Crystal, Symmetry, System, Method, Remark, Result
CaPtAs, P-6m2, "neutral Ca vacancy (site 2 of 2), 36-atom cell, from the pure elements", hybrid DFT (HSE06), doubtful: it includes the strain energy of another functional's geometry, formation energy 4.3 eV
Rb3CrF6, Fm-3m, -, DFT (r2SCAN), -, volume 18 Å³/atom
CuC3NH4I, -, "neutral N-site vacancy (VN) in a sheet, periodic cell with 40 atoms", DFT-PBEsol, -, work function 4.6 eV
Hf4ZnGaN2, P-6m2, "neutral Zn vacancy, 32-atom cell", DFT (r2SCAN), -, mean outward shift of the defect site's first shell of neighbours -0.025 Å; largest shift of a host atom 0.135 Å
TiVCl6, C2/m, "Cd-on-vanadium substitution (Cd_V), 1/4 substitution", r2SCAN+D3(BJ), -, lattice constant a 6.149 Å; lattice constant b 10.64 Å; lattice constant c 6.010 Å; mean distance from the doped site to its 6 nearest neighbours 2.627 Å; change in volume per atom 2.442 %
VRuAg2, P4/nmm, "(100) surface, 8.8 Å thick layer", DFT-PBEsol, -, theoretical band gap 0.0 eV
Cs3KAu4, Im-3m, -, DFT-PBEsol, -, shear modulus (Hill average) 8.46 GPa; Young's modulus (Hill average) 21.50 GPa; highest zone-centre vibration of the computed cell 84.41 cm⁻¹; energy of mixing from CsAu and KAu in the Pm-3m structure 14.77 meV/atom; Poisson's ratio (Hill average) 0.270; longitudinal speed of sound in a polycrystal 1.915 km/s
AlGaSeSTe, Cc, -, MS-PBEl, -, onset of strong absorption (10 per μm) 2.948 eV; reflectance at 589 nm 21.82 %; refractive index at 589 nm 2.753; extinction coefficient at 589 nm 0.000; refractive index at 193 nm 2.059; extinction coefficient at 193 nm 1.960
Zn2Cd2SSe2Te, Amm2, -, PET-OMAD-S (machine-learned potential), -, bulk modulus 54 GPa
ScGaN2, R-3m, "(10-10) surface, 4.5 Å thick layer", sX-LDA, doubtful: it includes the strain energy of another functional's geometry, surface energy 2.7 J/m2
Rh2B, -, "(001)-oriented film, roughly 8 Å in thickness, outermost Rh sites occupied by Pd", DFT (r2SCAN), -, work function 4.8 eV
SrYGa4, I-4m2, "Sc-on-Sr substitution (ScSr), 1/5 substitution", DFT (r2SCAN), -, density of states within about 0.4 eV of the Fermi level 0.471 states/eV per atom
Y2PtTe, R-3m, -, DFT-PBEsol, -, formation energy -1.3 eV/atom
Ag6Al, -, "(101)-oriented film, ~9 Å thick ({771} of the parent cubic lattice), outermost Ag replaced by Zn", hybrid DFT (HSE06), -, theoretical band gap 0.0 eV
Fe7Ni2, P-3m1, "(0001) surface, 21.9 Å thick layer", PET-OMat-S (machine-learned potential), -, surface energy 2.6 J/m2
Ti2InN, P63/mmc, -, r2SCAN+SOC, -, density of states within about 0.4 eV of the Fermi level 0.509 states/eV per atom
GaB4As5, Cm, "Si substituting for Ga, 1 in 5", DFT (r2SCAN), -, lattice constant a 6.052 Å; lattice constant b 17.64 Å; lattice constant c 3.477 Å; mean distance from the doped site to its 4 nearest neighbours 2.333 Å; change in volume per atom -0.436 %
Pd3Ni4Ge4, Imm2, "Si-on-Ge substitution (SiGe) (9-fold site), 1/12 substitution", DFT (r2SCAN), -, density of states within about 0.4 eV of the Fermi level 0.398 states/eV per atom
SrPtSb, P-6m2, "neutral H at an interstitial site (H_i), periodic cell with 24 atoms", DFT (LDA), -, density of states within about 0.4 eV of the Fermi level 0.495 states/eV per atom
TeSe, P212121, "(010) surface, 16.4 Å thick layer", PBEsol+D3(BJ), doubtful: it includes the strain energy of another functional's geometry, surface energy 0.6 J/m2
NaLi2Au3C6, R32, -, DFT-PBEsol, -, volume 17 Å³/atom
In2SbSe, P4/mmm, "(110) surface, 11.9 Å thick layer", DFT-PBEsol, -, work function 4.4 eV
Mg6LaCu2, P4/mmm, "Au substituting for Mg (site 2 of 3), 1 in 24", BLYP, doubtful: it includes the strain energy of another functional's geometry, substitution energy -1.4 eV
BeCdSe2, Pna21, "(100) surface, 16.8 Å thick layer", hybrid DFT (HSE06), -, mean distance to the nearest neighbour 2.309 Å; distance between the film's outermost nuclei 15.28 Å; shortest distance between two atoms 2.102 Å
Sc5AsSe4, Immm, "(100) surface, 3.8 Å thick layer", DFT-PBEsol, doubtful: the cell's symmetry or starting geometry may have kept it from a lower structure, work function 3.4 eV
TiNb3, Fm-3m, "neutral Nb vacancy (next to 4 Nb and 4 Ti), 32-atom cell", r2SCAN+SOC, -, density of states within about 0.4 eV of the Fermi level 1.470 states/eV per atom
VPdTe4, Cm, "ultrathin sheet, 2L", rVV10, -, cleavage energy 0.6 J/m2
PbPo, Fm-3m, "neutral Po-on-Pb antisite defect (PoPb), periodic cell with 32 atoms", DFT-PBEsol, doubtful, net spin moment of the cell 0.466 μB; largest spin moment on one atom 0.126 μB
CaZn2GaSi, I-4m2, "(100) surface, 6.0 Å thick layer", DFT-PBEsol, doubtful, density of states within about 0.2 eV of the Fermi level 0.415 states/eV per atom
Zr2PdNi3In2, P-4m2, "Ti-on-Zr substitution (TiZr), 1/8 substitution", DFT-PBEsol, -, density of states within about 0.4 eV of the Fermi level 0.706 states/eV per atom
TaNb2WS8, Imm2, -, rVV10, -, density of states within about 0.4 eV of the Fermi level 0.584 states/eV per atom
Ti2In3, P4/m, "Ta-on-Ti substitution (TaTi), 1/12 substitution", DFT-PBEsol, -, substitution energy 0.9 eV